{"formula": "interstitial H at the Σ3 (111)[1-10] symmetric tilt grain boundary in CsCl-type NiAl", "case": "7.04 solute atoms per nm²", "xc": "r²SCAN", "closest H-Ni approach [angstrom]": 1.59, "net Bader charge of the H solute atom [e]": -0.62, "additional expansion perpendicular to the boundary plane vs. the clean boundary [angstrom]": 0.16}
{"formula": "Ni3Al (trinickel aluminide)", "sg": "Pm-3m", "case": "hydrogen trapped by the aluminum vacancy, H neighboring 5 Ni, after a single Ni hop from its own site to one normally held by Al", "xc": "r²SCAN", "remark": "run without spin, though r2SCAN would give the crystal moments", "d_min(H-Ni) [angstrom]": 1.75, "distance from H to the nearest ideal Ni lattice site (vacant) [angstrom]": 1.70}